Calculated properties

At the PBEsol + Boltzmann transport with electron-phonon scattering level, CsCl-type RhY (remark: the same calculation in r2SCAN missed its lab check on Hall coefficients for a constant mean free path; may not be converged) shows an ordinary weak-field Hall coefficient at 295 K (negative if electron-like) of 0.725 ×10⁻¹⁰ m³/C and a phonon-limited Hall mobility at 295 K of 11 cm²/(V s).
At the r2SCAN + Boltzmann transport with a constant relaxation time level, orthorhombic Sn₂PdLa in Cmcm, no. 63 (r2SCAN structure, axes a < c < b) (remark: this method missed its lab check on Hall coefficients for a constant mean free path; a component's sign depends on the scattering that is assumed; so anisotropic that a polycrystal's value can lie far from the mean) shows an ordinary weak-field Hall coefficient at 295 K (negative if electron-like) (field along a) of 7.17 ×10⁻¹⁰ m³/C, an ordinary weak-field Hall coefficient at 295 K (negative if electron-like) (field along b) of 1.02 ×10⁻¹⁰ m³/C, an ordinary weak-field Hall coefficient at 295 K (negative if electron-like) (field along c) of 1.32 ×10⁻¹⁰ m³/C and an ordinary weak-field Hall coefficient at 295 K (negative if electron-like) (averaged over directions) of 3.17 ×10⁻¹⁰ m³/C.
According to r2SCAN + Boltzmann transport with a constant mean free path, Lu4NiGa12 in Im-3m (r2SCAN structure) (remark: this method missed its lab check; the mean Hall coefficient's sign depends on the scattering that is assumed; the bands' parts of the mean Hall coefficient nearly cancel, so unequal scattering could change even its sign) has an ordinary weak-field Hall coefficient at 295 K (negative if electron-like) of 2.11 ×10⁻¹⁰ m³/C.
At the PBEsol + Boltzmann transport with a constant mean free path level, hexagonal Sn₃Lu₅ in P6₃/mcm, no. 193 (r2SCAN structure) (remark: the same calculation in r2SCAN missed its lab check; may not be converged) shows an ordinary weak-field Hall coefficient at 295 K (negative if electron-like) (field along a) of -9.03 ×10⁻¹⁰ m³/C, an ordinary weak-field Hall coefficient at 295 K (negative if electron-like) (field along c) of -15.8 ×10⁻¹⁰ m³/C and an ordinary weak-field Hall coefficient at 295 K (negative if electron-like) (averaged over directions) of -11.3 ×10⁻¹⁰ m³/C.
According to r2SCAN with spin–orbit coupling + Boltzmann transport with a constant mean free path, L12 Pt₃Ti (r2SCAN structure) (remark: the same calculation in r2SCAN missed its lab check; the mean Hall coefficient's sign depends on the scattering that is assumed; may not be converged) has an ordinary weak-field Hall coefficient at 295 K (negative if electron-like) of -8.60 ×10⁻¹⁰ m³/C.
At the PBEsol + Boltzmann transport with a constant mean free path level, ZrTi2Ni9 in R-3m (r2SCAN structure) (remark: the same calculation in r2SCAN missed its lab check; the mean Hall coefficient's sign depends on the scattering that is assumed; so anisotropic that a polycrystal's value can lie far from the mean) shows an ordinary weak-field Hall coefficient at 295 K (negative if electron-like) (field along a) of -13.5 ×10⁻¹⁰ m³/C, an ordinary weak-field Hall coefficient at 295 K (negative if electron-like) (field along c) of 20.0 ×10⁻¹⁰ m³/C and an ordinary weak-field Hall coefficient at 295 K (negative if electron-like) (averaged over directions) of -2.33 ×10⁻¹⁰ m³/C.
According to r2SCAN with spin–orbit coupling + Boltzmann transport with a constant mean free path, hexagonal OsTiP in P6̄2m, no. 189 (r2SCAN structure) (remark: the same calculation in r2SCAN missed its lab check; a component's sign depends on the scattering that is assumed; so anisotropic that a polycrystal's value can lie far from the mean) has an ordinary weak-field Hall coefficient at 295 K (negative if electron-like) (field along a) of -0.409 ×10⁻¹⁰ m³/C, an ordinary weak-field Hall coefficient at 295 K (negative if electron-like) (field along c) of 8.35 ×10⁻¹⁰ m³/C and an ordinary weak-field Hall coefficient at 295 K (negative if electron-like) (averaged over directions) of 2.51 ×10⁻¹⁰ m³/C.
At the LAK + Boltzmann transport with a constant relaxation time level, Zr2InN in P63/mmc (r2SCAN structure) (remark: the same calculation in r2SCAN missed its lab check on Hall coefficients for a constant mean free path) shows an ordinary weak-field Hall coefficient at 295 K (negative if electron-like) (field along a) of -5.17 ×10⁻¹⁰ m³/C, an ordinary weak-field Hall coefficient at 295 K (negative if electron-like) (field along c) of -4.22 ×10⁻¹⁰ m³/C and an ordinary weak-field Hall coefficient at 295 K (negative if electron-like) (averaged over directions) of -4.85 ×10⁻¹⁰ m³/C.